Simulation summary

Formula	Symmetry	Method	Remark	Result
Cu2MgO4	I41/amd	r²SCAN	-	highest phonon frequency 746 cm-1; highest longitudinal phonon frequency at gamma 744 cm-1; mean phonon frequency 392 cm-1; Debye temperature of the mean phonon frequency 752 K; widest phonon gap 0 cm-1; zero point energy 72.9 meV/atom
Rh$_2$MgBa$_3$O$_9$	No. 194	r²SCAN	may be too low, without LO-TO splitting	highest phonon frequency 727 cm-1
BiTe$_2$	No. 12	r²SCAN+rVV10	-	highest phonon frequency 176 cm-1; mean phonon frequency 85 cm-1; Debye temperature of the mean phonon frequency 163 K; widest phonon gap 19 cm-1; zero point energy 15.8 meV/atom; isochoric specific heat at 298 K 0.158 J/(g K)
CuAu-ordered AlGaN$_2$	-	r²SCAN	-	highest phonon frequency 835 cm-1; highest longitudinal phonon frequency at gamma 835 cm-1; mean phonon frequency 476 cm-1; Debye temperature of the mean phonon frequency 914 K; widest phonon gap 70 cm-1; zero point energy 88.6 meV/atom
GaI$_3$O$_9$	No. 173	r²SCAN	-	highest phonon frequency 843 cm-1; highest longitudinal phonon frequency at gamma 843 cm-1; mean phonon frequency 356 cm-1; Debye temperature of the mean phonon frequency 684 K; widest phonon gap 156 cm-1; zero point energy 66.3 meV/atom
InAsO$_4$·H$_2$O	No. 2	r²SCAN	-	highest phonon frequency 3435 cm-1; highest longitudinal phonon frequency at gamma 3435 cm-1; mean phonon frequency 676 cm-1; Debye temperature of the mean phonon frequency 1297 K; widest phonon gap 1707 cm-1; zero point energy 125.8 meV/atom
BaAuScS3	P21/m	r²SCAN	has imaginary modes; may be too low, without LO-TO splitting	highest phonon frequency 332 cm-1
C5H6AgClN2O4	P-1	r²SCAN+rVV10	-	highest phonon frequency 3513 cm-1; highest longitudinal phonon frequency at gamma 3513 cm-1; mean phonon frequency 973 cm-1; Debye temperature of the mean phonon frequency 1867 K; widest phonon gap 1513 cm-1; zero point energy 181.0 meV/atom
Fe$_2$O$_5$Te	No. 14	r²SCAN+U	-	highest phonon frequency 777 cm-1; mean phonon frequency 351 cm-1; Debye temperature of the mean phonon frequency 673 K; widest phonon gap 0 cm-1; zero point energy 65.3 meV/atom; isochoric specific heat at 298 K 0.483 J/(g K)
Er$_4$Ba$_3$O$_9$	No. 155	r²SCAN	-	highest phonon frequency 687 cm-1; highest longitudinal phonon frequency at gamma 687 cm-1; mean phonon frequency 253 cm-1; Debye temperature of the mean phonon frequency 485 K; widest phonon gap 0 cm-1; zero point energy 47.0 meV/atom
PrCsS$_2$	No. 166	r²SCAN+rVV10	-	highest phonon frequency 280 cm-1; highest longitudinal phonon frequency at gamma 280 cm-1; mean phonon frequency 145 cm-1; Debye temperature of the mean phonon frequency 278 K; widest phonon gap 19 cm-1; zero point energy 26.9 meV/atom
As2TeSe6	C2/m	r²SCAN+rVV10	-	highest phonon frequency 274 cm-1; mean phonon frequency 124 cm-1; Debye temperature of the mean phonon frequency 237 K; widest phonon gap 0 cm-1; zero point energy 23.0 meV/atom; isochoric specific heat at 298 K 0.289 J/(g K)
Ba$_2$GeO$_4$	No. 14	r²SCAN	-	highest phonon frequency 798 cm-1; highest longitudinal phonon frequency at gamma 798 cm-1; mean phonon frequency 287 cm-1; Debye temperature of the mean phonon frequency 551 K; widest phonon gap 250 cm-1; zero point energy 53.5 meV/atom
NbAg$_3$Te$_2$Se$_2$	No. 35	r²SCAN+rVV10	-	highest phonon frequency 291 cm-1; highest longitudinal phonon frequency at gamma 288 cm-1; mean phonon frequency 129 cm-1; Debye temperature of the mean phonon frequency 247 K; widest phonon gap 41 cm-1; zero point energy 24.0 meV/atom
LiNb2O5	Cmcm	r²SCAN	may be too low, without LO-TO splitting	highest phonon frequency 789 cm-1
monoclinic Cr$_2$NaK$_3$O$_8$	-	r²SCAN	-	highest phonon frequency 1020 cm-1; mean phonon frequency 341 cm-1; Debye temperature of the mean phonon frequency 654 K; widest phonon gap 474 cm-1; zero point energy 63.4 meV/atom; isochoric specific heat at 298 K 0.728 J/(g K)
MoYN$_3$	No. 40	r²SCAN	-	highest phonon frequency 984 cm-1; highest longitudinal phonon frequency at gamma 984 cm-1; mean phonon frequency 385 cm-1; Debye temperature of the mean phonon frequency 739 K; widest phonon gap 76 cm-1; zero point energy 71.7 meV/atom
arsenopyrite-type RhP$_2$	-	r²SCAN	-	highest phonon frequency 489 cm-1; mean phonon frequency 303 cm-1; Debye temperature of the mean phonon frequency 581 K; widest phonon gap 18 cm-1; zero point energy 56.3 meV/atom; isochoric specific heat at 298 K 0.376 J/(g K)
PdMgTeO$_6$	No. 163	r²SCAN	-	highest phonon frequency 714 cm-1; highest longitudinal phonon frequency at gamma 714 cm-1; mean phonon frequency 414 cm-1; Debye temperature of the mean phonon frequency 794 K; widest phonon gap 114 cm-1; zero point energy 77.0 meV/atom
Bi2Si3O9	P63/m	r²SCAN	-	highest phonon frequency 1101 cm-1; highest longitudinal phonon frequency at gamma 1101 cm-1; mean phonon frequency 456 cm-1; Debye temperature of the mean phonon frequency 874 K; widest phonon gap 138 cm-1; zero point energy 84.7 meV/atom
VAlGa$_2$O$_6$	No. 15	r²SCAN+U	-	highest phonon frequency 812 cm-1; highest longitudinal phonon frequency at gamma 806 cm-1; mean phonon frequency 424 cm-1; Debye temperature of the mean phonon frequency 814 K; widest phonon gap 0 cm-1; zero point energy 78.9 meV/atom
BaYMnTe4	P21/m	r²SCAN+rVV10	has imaginary modes; may be too low, without LO-TO splitting	highest phonon frequency 244 cm-1
Cs3W2Cl9	P63/mmc	r²SCAN+U+rVV10	-	highest phonon frequency 326 cm-1; mean phonon frequency 144 cm-1; Debye temperature of the mean phonon frequency 277 K; widest phonon gap 43 cm-1; zero point energy 26.8 meV/atom; isochoric specific heat at 298 K 0.305 J/(g K)
Zn$_4$TeSe$_3$	No. 160	r²SCAN+rVV10	-	highest phonon frequency 246 cm-1; highest longitudinal phonon frequency at gamma 246 cm-1; mean phonon frequency 148 cm-1; Debye temperature of the mean phonon frequency 284 K; widest phonon gap 0 cm-1; zero point energy 27.5 meV/atom
ZnLu$_2$O$_4$	No. 12	r²SCAN	-	highest phonon frequency 753 cm-1; highest longitudinal phonon frequency at gamma 753 cm-1; mean phonon frequency 309 cm-1; Debye temperature of the mean phonon frequency 592 K; widest phonon gap 20 cm-1; zero point energy 57.4 meV/atom
Sc$_2$CaSe$_4$	No. 10	r²SCAN+rVV10	-	highest phonon frequency 317 cm-1; highest longitudinal phonon frequency at gamma 317 cm-1; mean phonon frequency 164 cm-1; Debye temperature of the mean phonon frequency 314 K; widest phonon gap 0 cm-1; zero point energy 30.4 meV/atom
chalcopyrite ZnGeN$_2$	-	r²SCAN	-	highest phonon frequency 819 cm-1; highest longitudinal phonon frequency at gamma 819 cm-1; mean phonon frequency 416 cm-1; Debye temperature of the mean phonon frequency 799 K; widest phonon gap 102 cm-1; zero point energy 77.4 meV/atom
CdCu$_2$SiTe$_2$S$_2$	No. 42	r²SCAN	-	highest phonon frequency 462 cm-1; highest longitudinal phonon frequency at gamma 462 cm-1; mean phonon frequency 174 cm-1; Debye temperature of the mean phonon frequency 334 K; widest phonon gap 68 cm-1; zero point energy 32.4 meV/atom
TiCu$_2$Se$_3$	No. 12	r²SCAN	-	highest phonon frequency 329 cm-1; highest longitudinal phonon frequency at gamma 328 cm-1; mean phonon frequency 161 cm-1; Debye temperature of the mean phonon frequency 310 K; widest phonon gap 18 cm-1; zero point energy 30.0 meV/atom
Na$_2$LuMoO$_8$P	No. 73	r²SCAN	-	highest phonon frequency 1160 cm-1; mean phonon frequency 393 cm-1; Debye temperature of the mean phonon frequency 755 K; widest phonon gap 146 cm-1; zero point energy 73.2 meV/atom; isochoric specific heat at 298 K 0.499 J/(g K)
Bi$_8$K$_2$Se$_{13}$	No. 12	r²SCAN+rVV10	-	highest phonon frequency 196 cm-1; highest longitudinal phonon frequency at gamma 196 cm-1; mean phonon frequency 104 cm-1; Debye temperature of the mean phonon frequency 199 K; widest phonon gap 0 cm-1; zero point energy 19.3 meV/atom
RhFeBa$_3$O$_6$	No. 167	r²SCAN+U	-	highest phonon frequency 591 cm-1; mean phonon frequency 277 cm-1; Debye temperature of the mean phonon frequency 531 K; widest phonon gap 25 cm-1; zero point energy 51.5 meV/atom; isochoric specific heat at 298 K 0.346 J/(g K)